Calculated properties

compound, space group, case, functional, remark, result
Ni2CoIn2, "P-3m1, #164", -, DFT-PBEsol, -, average volume per atom 15.3 Å³ per atom
TlGaSe2(100) surface, "I4/mcm, #140", 4.0 Å thick film, SevenNet-0 (machine-learned potential), -, surface energy 0.13 J/m^2
C15 NbCr2, "Fd-3m, #227", -, HSEsol, -, electronic density of states near the Fermi level (within about 0.4 eV) 0.664 states/eV per atom
PoSbBr, "P3m1, #156", "free-standing 2D crystal, 2 layers thick", rVV10, doubtful: the gap is so narrow that the bands may be inverted, directionally averaged hole effective mass (harmonic mean) 0.848 m_0
Ba5Co5O14, "P-3m1, #164", "fluorine atom occupying an oxygen lattice site (FO) (site 1 of 3), 1 of 14 replaced", DFT-PBEsol, -, substitutional energy -1.76 eV
Ge4SSe2Te, -, free-standing 2D crystal, DFT-PBEsol, -, unit-cell edge length a 3.961 Å; cell parameter along the b axis 8.238 Å; z_max − z_min of the atomic positions 2.905 Å
1T-NbTe2, P-3m1, "sheet, 2 layers", HISS, -, electron work function 4.84 eV
Pd3Te4, "I4_1/amd, #141", "copper atom occupying a palladium lattice site (CuPd) (4-fold site), 1 of 12 replaced", DFT (r2SCAN), -, electronic density of states near the Fermi level (within about 0.4 eV) 0.536 states/eV per atom
Ca2Ag, "Pnma, #62", "neutral calcium on the silver site (CaAg), supercell size: 24 atoms", hybrid DFT (HSE06), -, electronic density of states near the Fermi level (within about 0.4 eV) 0.696 states/eV per atom
Pd2CuAl3(101) surface, "P4/mmm, #123", 8.6 Å thick film, DFT-PBEsol, -, surface energy 1.88 J/m^2
Ba2Ca7Se3Te6, "Cm, #8", -, hybrid DFT (HSE06), -, ΔHf -1.95 eV atom⁻¹
AsSeCl, C2/m, "sheet, 2 layers", HSE06+D3, -, ionisation energy 6.42 eV
ScZrN2(10-10) surface, "R-3m, #166", 9.2 Å thick film, DFT (r2SCAN), -, electron work function 3.98 eV
HfCoGe, Pnma, "(001) surface, 14.2 Å film", DFT (LDA), -, electron work function 4.01 eV
Cd3ZnSe4, P-43m, "In substituting for Zn, 1 in 4", DFT (r2SCAN), -, unit-cell edge length a 6.075 Å; average of the 4 shortest interatomic distances from the doping site 2.667 Å; lattice volume change on a per-atom basis 2.646 %
FePt5Zn4(110) surface, "P4/mmm, #123", 7.9 Å thick film, optB88-vdW, -, electronic density of states near the Fermi level (within about 0.2 eV) 0.485 states/eV per atom; near-EF spin polarization -38.41 %; max. atomic spin moment ms 3.133 μ_B
Sc4Ag2ZnCd, "C2/m, #12", -, PET-OMat-S (machine-learned potential), -, vt (polycrystal) 2.337 km s⁻¹; θD from elastic constants 284.6 K
Sn6AsTe3S2(010) surface, "C2/m, #12", 6.4 Å thick film, hybrid DFT (HSE06), -, calculated band-gap energy 0.00 eV
Al7P6As, "Imm2, #44", "silicon atom occupying an aluminum lattice site (SiAl) (site 1 of 4), 1 of 14 replaced", DFT (LDA), doubtful: it includes the strain energy of another functional's geometry, substitutional energy 1.65 eV
LaAgAl4Ge2(10-10) surface, "R-3m, #166", 4.9 Å thick film, DFT (r2SCAN), -, calculated band-gap energy 0.00 eV
Ti6MoCu, "I4/mmm, #139", -, DFT-PBEsol, -, minimum optical phonon frequency ω_min at the Γ point (imaginary modes negative) 140.6 cm^-1
Ta4W3Mo4, C2/m, -, DFT (r2SCAN), -, ΔHf -0.10 eV atom⁻¹
Cs2Lu2Bi2S, I4/mmm, "neutral Lu vacancy, 35-atom cell, from the pure elements", PET-OMAD-S (machine-learned potential), -, energy of formation 3.08 eV
Hf2PdAg3, "P4mm, #99", "neutral silver-site vacancy (VAg) (next to 4 Ag, 5 Hf and 1 Pd), supercell size: 24 atoms", r²SCAN+SOC, -, electronic density of states near the Fermi level (within about 0.4 eV) 0.423 states/eV per atom
Ir2PtCuAl8, "P422, #89", "neutral iridium-site vacancy (VIr) (next to 8 Al and 2 Pt), 24-atom supercell, elemental reference states", SCAN, doubtful: it includes the strain energy of another functional's geometry, energy of formation 2.52 eV
CdHg2S3, "Cmc2_1, #36", "indium atom occupying a mercury lattice site (InHg), 1 of 12 replaced", DFT (r2SCAN), -, calculated maximum bandgap in the neighbourhood of the Fermi energy 0.442 eV; calculated energy of the lowest unoccupied state relative to the highest occupied state 0.000 eV
BeTlCl3(001) surface, "C2/m, #12", 10.5 Å thick film, r²SCAN+SOC, -, electron affinity 2.99 eV
ScRuGa5, "P4/mmm, #123", "tantalum atom occupying a scandium lattice site (TaSc), 1 of 4 replaced", DFT-PBEsol, -, substitutional energy 1.90 eV
Sr2AuCu, P21/m, "(010) surface, 8.9 Å film", SOGGA, -, electron work function 2.76 eV
YSeF, "P4/nmm, #129", -, SevenNet-0 (machine-learned potential), -, B0 87 GPa
Ba3HfZr2P6, "C2/m, #12", -, hybrid DFT (HSE06), -, ΔHf -1.30 eV atom⁻¹
Na2Li2ZrO4, "C2/m, #12", "neutral native lithium interstitial (Li(i)), supercell size: 27 atoms", DFT-PBEsol, doubtful: two programs disagree under PBEsol, net spin magnetic moment per cell 0.926 μ_B